DFT results

DFT (PBEsol) gives WRh$_3$ in P6$_3$/mmc, #194 a rise of the phonon-limited resistivity with temperature at 300 K of 0.38 % per K.

DFT (PBEsol) predicts that La3SnN in Pm-3m has a rise of the phonon-limited resistivity with temperature at 300 K of 0.36 % per K.